First-principles data

formula; symmetry; system; functional; remark; ¹⁷⁷Hf Fermi contact hyperfine interaction [MHz]; ¹⁷⁷Hf anisotropic hyperfine parameter b (A∥ = a + 2b) [MHz]
polar orthorhombic HfO2; No. 29; carbon–carbon complex (C_{O}–C_{O}), charge +1, spin 1/2, on the O site with 4 Hf at a mean 2.18 Å and the O site with 4 Hf at a mean 2.18 Å, about C1 symmetry, nucleus: Hf with 5 O at 2.03 to 2.22 Å and 2 C at 2.23 to 2.26 Å, 2.23 Å from the atom with the most spin; r2SCAN on HSE06 geometries; "hardly checked against measurements for such a metal; the electron may be partly the host's own; the orbital term is left out, and may be large; the isotropic part lacks core polarization"; -25.5; 8.92